C4H4N6 (space group Fdd2); HSE; theoretical smallest direct gap: 5.63 eV; theoretical band gap including spin-orbit coupling: 5.63 eV
C21H30CuF6Sb (space group R3); HSE; theoretical smallest direct gap: 4.76 eV; theoretical band gap including spin-orbit coupling: 4.75 eV; theoretical lowest direct bandgap including spin-orbit interaction: 4.76 eV